First-principles data

Calculations on a neutral Ge vacancy (site 3 of 3) in orthorhombic Ge<sub>3</sub>Si<sub>6</sub>C [Imm2, no. 44] (calculated in a cell of 50 atoms) with r2SCAN+SOC (remark: doubtful: the average over energy may be far from the value at the Fermi level itself, and can even change the other way) yield a density of electronic states g(E) within roughly 0.4 eV on either side of the Fermi level of 0.049 states/eV per atom. Calculations on BaPd4B [Pnma] with v2-sregTM yield a calculated band gap E<sub>g</sub> of 0.00 eV. Calculations on tetragonal intermetallic Fe<sub>3</sub>Ni<sub>4</sub>Ga(100) surface [I4/mmm, no. 139] (5.3-Å-thick slab) with r²SCAN yield a magnetic moment of 1.41 μB per atom. Calculations on trigonal KMgSbCl<sub>6</sub>(11-20) surface [P312, no. 149] (10.0-Å-thick slab) with SCAN+rVV10 yield a valence band maximum below the vacuum level of 7.22 eV.